DFT results

compound	space group	case	method	remark	substitution energy [eV]
NiAl2	P-3m1	Zn substituting for Al, 1 in 18	DFT-PBEsol	-	0.42
alpha-elemental thallium	-	In_{Tl}, -1% biaxial strain in the (0001) plane, 1/36 doping	SevenNet-0 (machine-learned potential)	-	0.04
ordered Sn0.25Ge0.75	No. 160	As_{Ge} (next to 1 Ge and 3 Sn), 1 in every 21 substituted	SevenNet-l3i5 (machine-learned potential)	-	0.04
VSi3C4	No. 156	B_{C} (site 3 of 4), 1 in every 16 substituted	SevenNet-0 (machine-learned potential)	-	1.45
ordered Cd0.5Zn0.5Te	No. 160	Sb_{Te} (next to 3 Cd and 1 Zn), 1 in every 14 substituted	DFT-PBE	-	1.58
ordered Zr0.5Hf0.5O2	No. 115	In_{Hf}, 1 in every 4 substituted	SevenNet-l3i5+D3(BJ) (machine-learned potential)	-	7.63
Sb4Se3Te3	-	S substituting for Te (site 3 of 3) in a sheet, 1 in 6	DFT (LDA)	-	-0.18
cristobalite-type boron orthophosphate	-	Sn_{P}, 1 in every 5 substituted	SCAN	doubtful: it includes the strain energy of another functional's geometry	6.69
gallium monosulfide	No. 166	Ge_{Ga}, +2.4% biaxial strain in the (0001) plane, 1/14 doping	PBE+D3(BJ)	-	1.79
AlB3P2Sb2	No. 35	Si_{P}, 1 in every 8 substituted	DFT (LDA)	doubtful: it includes the strain energy of another functional's geometry	0.71
HfNb2CN2	No. 164	Ta_{Hf}, 1 in every 4 substituted	PET-OMat-S (machine-learned potential)	-	1.88
ordered In0.5Ga0.5N	No. 8	Ge_{Ga} (site 2 of 3), 1 in every 9 substituted	DFT-PBEsol	-	1.11
GaAl3O6	R3	Cl substituting for O (site 1 of 2), 1 in 24	DFT-PBEsol	-	7.30
ordered Si0.5Ge0.25Sn0.25	No. 187	Bi_{Sn}, 1 in every 8 substituted	DFT-PBEsol	-	0.91
Ag2Ga2TeSe3	No. 42	Zn_{Ga}, 1 in every 8 substituted	PBE+D3(BJ)	doubtful: it includes the strain energy of another functional's geometry	0.15
Mg2SSe	R3m	Cd substituting for Mg (next to 3 S and 1 Se), 1 in 14	DFT-r2SCAN	-	1.59
MoTaS2Se2	P-6m2	As substituting for S, 1 in 8	PBE+D3(BJ)	-	2.35
CdInAlO4	Imma	Sb substituting for Cd, 1 in 4	DFT-r2SCAN	doubtful: it includes the strain energy of another functional's geometry	2.23
Au2PbP2	Cmcm	Cd substituting for Au (2-fold site), 1 in 12	PET-OMat-S (machine-learned potential)	-	0.64
HfNbCN	No. 160	Ta_{Nb}, 1 in every 7 substituted	DFT-PBEsol	-	-0.06
Th8Cd3Cu	P422	Au substituting for Cd (site 3 of 3), 1 in 6	PET-OMat-S (machine-learned potential)	-	-1.16
Sc2InN3	No. 164	S_{N} (next to 6 Sc), 1 in every 12 substituted	DFT-PBEsol	-	1.31
β-Si3N4	P63/m	S substituting for N (site 1 of 2), 1 in 24	DFT-PBEsol	-	5.56
cotunnite-type calcium dihydride	No. 62	Bi_{Ca}, 1 in every 8 substituted	PET-OMat-S (machine-learned potential)	-	4.36
ZrTa2C3	No. 164	B_{C} (site 2 of 4), 1 in every 18 substituted	PET-OMat-S (machine-learned potential)	-	0.53
Mo3ReS8	No. 25	I_{S} (site 1 of 4), 1 in every 16 substituted	r2SCAN+rVV10	doubtful: it includes the strain energy of another functional's geometry	1.51
CdZnSn2O6	No. 146	Bi_{Sn} (site 1 of 2), 1 in every 8 substituted	DFT-PBEsol	-	2.42
LiSrSb	No. 62	Te_{Sb}, 1 in every 8 substituted	DFT (LDA)	-	-0.21
nickel monosilicide	No. 59	Zn_{Ni}, 1 in every 16 substituted	DFT-PBEsol	-	2.37
TiNiSi2	No. 123	Ta_{Ti}, 1 in every 8 substituted	revTPSS	doubtful: it includes the strain energy of another functional's geometry	0.92
In3GaAs3Bi	No. 38	Si_{As} (next to 2 Ga and 2 In), 1 in every 12 substituted	DFT-PBEsol	-	0.75
GaSb	P3m1	Zn substituting for Ga, 1 in 18	PET-OMAD-S (machine-learned potential)	-	0.35